Calculated properties

crystal	space group	method	remark	result
Pm-3m TmMg(100) on Fm-3m SrO(100)	-	r2SCAN+rVV10 with HSE06 band edges	this method failed a lab check: a barrier's change between two metals on one substrate; 4f levels left out	electron injection barrier 0.353 eV; hole injection barrier 4.42 eV
WS2 on PtSTe	-	r2SCAN+rVV10	-	interlayer binding energy 16.1 meV/Å²; interlayer distance d 3.63 Å; dipole-induced potential step at the interface 0.0961 eV
LiCl(100) covered by TeO3(01-12)	-	r2SCAN+rVV10 with HSE06 band edges	-	VBM of TeO3 relative to LiCl -1.95 eV; CBM of TeO3 relative to LiCl -6.70 eV
cubic CaTe8Y6	No. 225	r2SCAN+rVV10	-	B0 58 GPa